Simulation summary

## initially bare TiN(100), after adsorbing 5.6 O per nm², 0.71 nm² cell
rev-vdW-DF2//r2SCAN+rVV10 results
remark: a rebuilt layer, which a real surface needn't reach
electron work function: 4.93 eV
change in work function from the unmodified surface: 1.74 eV

## amorphous In-Ga oxide (In:Ga = 2:1), In atom (bonded to 5 O; 2.91 Å from the defect) at interstitial H (charge -1; as a hydroxyl; nearest metals In at 2.5 Å, Ga at 2.5 Å, In at 2.6 Å, In at 2.6 Å and In at 2.9 Å)
HSE06 on r2SCAN geometries results
remark: such values missed their lab check, which had only other elements; a learned potential made the glass; it may ionize in a larger cell; metals trap two of the electrons, and in HSE06 such forms are almost never as stable as charge +1; includes a lasting rearrangement of the glass
nuclear quadrupole interaction constant C_Q(¹¹⁵In): 268 MHz

## gas-phase dissociative attachment (e + Ru(CO)2(N2) → CO + Ru(CO)(N2)⁻)
PBE0-D3(BJ)//ωB97X-D3(BJ) results
remark: not checked against measurements
thermochemical reaction threshold ΔE(0 K): 0.57 eV

## orthorhombic LaTe2 (lanthanum ditelluride) (space group Pma2), r²SCAN geometry, b < a < c setting
LAK results
remark: without dispersion, so weakly bound layers or chains may lie too far apart; its Fermi surface is small, so slight doping could change this greatly
(ρ₀λ)_a, constant mean free path: 363 ×10⁻¹⁶ Ω m²
product of bulk resistivity and electron mean free path for current along b, with constant mean free path: 645 ×10⁻¹⁶ Ω m²
ρ₀λ product along c (constant mean free path approximation): 2940 ×10⁻¹⁶ Ω m²
product of bulk resistivity and electron mean free path ρ_0λ (constant λ, conductivity averaged over directions): 645 ×10⁻¹⁶ Ω m²

## near-interface O vacancy in SiO2/4H-SiC(11-20), 2.0 Å from interface 1 in a-SiO2, coordinated by 2 Si
TASK results
remark: one site in one model; shallow levels aren't counted; the defect moves or rebonds away from this site; a nearby site is lower; a lower state of another sort isn't counted
thermodynamically stable charge state with E_F at the 4H-SiC valence band maximum: 0.00 e
q at E_F = E_CBM (4H-SiC): -2 e

## methyl-functionalized amorphous SiO2 (model of SiOCH) with 2.8 Si-CH3/nm² and 1.4 OH/nm², (1,3-cyclohexadiene)(p-cymene)ruthenium adsorbed on a full inhibitor layer of (dimethylamino)trimethylsilane (bound by SiMe3(NMe2) + H* → SiC3H9* + C2H7N; 0.7 per nm²), supercell area 1.45 nm², p_gas = 10 Pa
transition-state theory on ωB97M-V//r2SCAN+rVV10 results
remark: not checked against measurements; one patch of a glass that a learned potential made; the slab may have a lower form; with estimated vibrations
log10 of the equilibrium site occupancy (fraction of sites) by the intact molecule at 250 °C, neglecting reactions: -6.8

## TaCoB2 (space group Pnma), r2SCAN structure, axes b < a < c
r2SCAN + spin-orbit coupling results
Fermi velocity averaged over the Fermi surface: 2.14 ×10⁵ m/s

## amorphous InGaZnO4 (cooled at 3 K/ps), Zn atom (bonded to 4 O at 1.90 to 2.13 Å), defect-free, quenched sample 5
r2SCAN meta-GGA results
remark: such values missed their lab check; a learned potential made the glass
⁶⁷Zn NQCC (C_Q): -30.1 MHz
η (EFG): 0.47

## Ge monolayer on Si(001)-(2×1), bare except at the reaction site, reaction SiH2* → Si* + H2(g) (elimination from an adsorbed fragment; the group's H leaves with one of its own H atoms) bridging neighbouring atoms of two dimers in one row (Ge and Ge), A = 2.36 nm² per surface cell
r2SCAN+rVV10 results
remark: the reference surface relaxed to a lower form
zero-point correction to the activation barrier: -0.12 eV
zero-point energy correction to the reaction energy to the separated products: -0.15 eV

## clean Pt(111) surface, MoO2Cl2 adsorbed on a full inhibitor layer of aniline (bound by aniline → aniline*; 1.8 per nm²), less one molecule per cell,, A = 1.67 nm² per cell
r2SCAN+rVV10 results
remark: not checked against measurements
molecular adsorption energy, E(surface + molecule) − E(surface) − E(molecule): -2.08 eV

## cubic GaPd2Sc (space group Fm-3m), geometry optimized at the r²SCAN level
LAK results
remark: the lattice has imaginary phonons at 295 K in one or more functionals
ρ₀λ product (constant mean free path approximation): 9.48 ×10⁻¹⁶ Ω m²

## a-In–Ga–Zn–O with cation ratio In:Ga:Zn = 1:3:2, In atom (neighbours O at 2.11, 2.15, 2.19, 2.20, 2.24 and 2.28 Å; nearest metal Ga at 3.01 Å), quenched sample no. 5, free of defects
r2SCAN ΔSCF results
remark: not checked against measurements; a learned potential made the glass
In 3d XPS binding energy shift vs. the mean over In atoms in the defect-free film: 0.07 eV

## a-In–Ga–Zn–O with cation ratio In:Ga:Zn = 4:1:1, In atom (with a share of the trapped electrons; neighbours O at 2.09, 2.18, 2.19 and 2.43 Å; nearest metal Zn at 2.64 Å; 1.78 Å from the defect) at an O vacancy holding one H (charge -1; as H on metal; the missing O was bonded to 2 In, 1 Ga and 1 Zn; nearest metals Zn at 1.8 Å, In at 1.8 Å, Zn at 2.5 Å, In at 2.7 Å and In at 3.5 Å)
r2SCAN meta-GGA results
remark: a learned potential made the glass; it may ionize in a larger cell; metals trap two of the electrons, and in HSE06 such forms are almost never as stable as charge +1
number of s electrons gained within the atom's sphere on introducing the defect: 0.10

## a-In–Ga–Zn–O with cation ratio In:Ga:Zn = 2:1:1, O atom (bonded to 2 In and 1 Ga; 1.78 Å from the defect) at interstitial H (charge +1; as a hydroxyl; nearest metals In at 2.4 Å, In at 2.5 Å, Ga at 2.6 Å, In at 2.8 Å and In at 3.0 Å)
HSE06 on r2SCAN geometries results
remark: such values missed their lab check; a learned potential made the glass; the sign means little, as η is near 1
¹⁷O quadrupole coupling C_Q (eQV_zz/h): 3.64 MHz

## the reaction Al(C2H5)2(acac)* → Al(C2H5)2* + acac* on Al-terminated θ-CuAl2(001), acac: acetylacetonate
r2SCAN+rVV10//rev-vdW-DF2 results
remark: the same calculation in rev-vdW-DF2 missed its lab check; the surface itself rearranges; DFT didn't follow the whole path
reaction barrier measured from the adsorbed reactant: 1.11 eV
E_TS relative to the gas-phase reactant: -0.93 eV

## an adlayer of acac on Ni/Si-terminated NiSi(111), 1.16 nm² cell, acac: acetylacetonate
r2SCAN+rVV10//rev-vdW-DF2 results
remark: not checked against measurements
adlayer formation energy per adsorbate at 1.7 nm⁻², from CH4(g), H2O(g) and H2(g): 3.69 eV
adlayer formation energy per adsorbate at 2.6 nm⁻², from CH4(g), H2O(g) and H2(g): 3.66 eV
adlayer formation energy per adsorbate at 4.3 nm⁻², from CH4(g), H2O(g) and H2(g): 4.86 eV

## cassiterite (tin(IV) oxide), N-for-O substitution neighboring a N-for-O substitution, minimum-energy configuration at every charge state
DD-r2SCAN results
remark: its two charges lie on unlike sites or axes; not checked against measurements
(+2/0) charge transition level above the VBM: 2.37 eV
pressure coefficient of the (+2/0) transition level relative to the valence band maximum: 1 meV/GPa
pressure coefficient of the (+2/0) transition level relative to the conduction band, as depth below the CBM: 53 meV/GPa

## 2H-MoS2 (space group P63/mmc), Co on Mo's site
r2SCAN+rVV10 with HSE06 band edges results
remark: this method missed its lab check
lowest stable charge state q: -2 e

## single Nb atom on free-standing pristine h-BN monolayer
r2SCAN+rVV10 results
remark: this method missed its lab check
E_ads at the most favorable site, referenced to the isolated atom, positive for binding: 0.93 eV
ΔE_TS for atom permeation, referenced to the gas-phase atom: 4.04 eV
E_f at the lowest-energy site (μ_Nb = bulk Nb): 5.83 eV
energy relative to bulk Nb at the transition state for passing through: 10.80 eV

## a shorted capacitor of polar (Pca21) Hf0.5Zr0.5O2 (001) between W(110) electrodes, 6 cation planes thick, ordered alloy, bcc W strained to fit the film, abrupt single-domain model, polarization counted from cubic fluorite, at the interface that the polarization points toward
r2SCAN+rVV10 results
remark: not checked against measurements
N_contacts/A for Hf(film)–W(electrode): 15.1 per nm²
minimum distance between Hf in the film and W in the electrode: 2.84 angstrom
average Hf–W contact length (Hf in the film, W in the electrode): 3.29 angstrom

## (2×1) Si(100) with Cl on every dimer atom, one each, etch step (*Si)SiCl3 → *SiCl + SiCl2(g) (SiCl2 leaving; once the site has reacted with 2 Cl2), surface area of 1.18 nm² per cell
transition-state theory on RPBE//r2SCAN+rVV10 results
remark: r2SCAN+rVV10 missed its lab check on barriers; includes the strain of a crowded layer
lg(k/s⁻¹) for passage over the barrier at 25 °C: 1.8
lg(k/s⁻¹) for passage over the barrier at 250 °C: 6.6
lg(k/s⁻¹) for passage over the barrier at 600 °C: 9.2

## CH3CCH2* → CH2CCH2* + H* on the Al-terminated RuAl(100) surface
optB88-vdW//rev-vdW-DF2 results
remark: the same calculation in rev-vdW-DF2 missed its lab check
reaction barrier measured from the adsorbed reactant: 1.24 eV

## dissociation step SiClCH3(a) → CH3(a) + SiCl(a) on the Si-terminated C49-TiSi2(021) slab (bulk cell with a < c < b)
optB88-vdW//rev-vdW-DF2 results
remark: not checked against measurements
Δ_rE for separately adsorbed species: -0.32 eV

## an isolated pair of neutral Cs and Pb atoms, lowest electronic state found, head-on collision, by centre-of-mass energy
scalar-relativistic LDA results
remark: not checked against measurements
distance of closest approach r_0 at E = 300 eV: 1.059 angstrom
distance of closest approach r_0 at E = 1000 eV: 0.792 angstrom
distance of closest approach r_0 at E = 3000 eV: 0.580 angstrom

## half-reaction [SbF3(OH)3]⁻(aq) + 2 H⁺(aq) + 2 e⁻ → [SbF3(OH)]⁻(aq) + 2 H2O
PBE0-D3(BJ)/SMD//B3LYP-D4 with 12 explicit outer waters results
remark: the method's mean absolute error on like measurements is 0.19 V
standard redox potential (vs. SHE): 0.52 V

## Ge(111), with one H on each top Ge atom, reaction Ge-H* + Hf(NMe2)4 → Ge-Hf(NMe2)3* + HNMe2 (ligand exchange on a hydrogen-ended surface), 1.25 nm² cell
ωB97M-V//r2SCAN+rVV10 results
remark: not checked against measurements
barrier height referenced to the adsorbed state: 0.62 eV
apparent activation energy (TS relative to the separated reactants): -0.10 eV
energy barrier of the reverse surface reaction, from adsorbed products: 0.79 eV
energetic span of the reaction path, desorption included (largest rise from any state to a later one): 0.62 eV

## reaction cyclo[CH2CH2CHCHCH]* → CpH* + H* on Si-terminated tetragonal MoSi2(112)
harmonic transition-state theory on r2SCAN+rVV10//rev-vdW-DF2 results
remark: the same calculation in rev-vdW-DF2 missed its lab check on barriers
lg(k_rev/s⁻¹) at 300 °C, site-normalised, unit coverages: 2.8

## cubic boron monoarsenide, Si-for-B substitution, charge state +1
r2SCAN meta-GGA results
Si–As distance to the 4 nearest As neighbors: 2.28 angstrom
Si–As bond-stretching stiffness for each of the 4 As atoms closest to Si: 11.9 eV/Å²

## polar orthorhombic (Pca21) Hf0.5Zr0.5O2 with In on 12.5% of the cation sites and Nb on 12.5% of the cation sites, fully relaxed, single Hf12Zr12In4Nb4O64 SQS
HSE06 hybrid DFT results
remark: not checked against measurements
computed E_gap (counting any defect levels): 4.71 eV

## gaseous Zn(OiPr), name: isopropoxozinc
binary-encounter-Bethe (BEB) theory on Hartree-Fock orbitals with an ωB97M-V threshold results
remark: not checked against measurements
total electron ionization cross section at 70 eV: 12.2 Å²
total electron ionization cross section at 100 eV: 12.1 Å²
total electron ionization cross section at 200 eV: 10.1 Å²
total electron ionization cross section at 500 eV: 6.29 Å²
total electron ionization cross section at 1000 eV: 3.95 Å²

## gas-phase dissociative attachment (e + TiCl(OH)3 → OH + TiCl(OH)2⁻)
ωB97M-V//ωB97X-D3(BJ) results
remark: not checked against measurements; unsure, as CCSD(T) disagrees; a ground state's spin is unsure
thermochemical reaction threshold ΔE(0 K): 3.60 eV

## amorphous In-Zn-O with In:Zn = 1:3, In atom (bonded to 5 O at 2.06 to 2.29 Å), quenched sample no. 3, free of defects
LAK on r2SCAN geometries results
remark: such values missed their lab check, which had only other elements; a learned potential made the glass
nuclear quadrupole interaction constant C_Q(¹¹⁵In): -194 MHz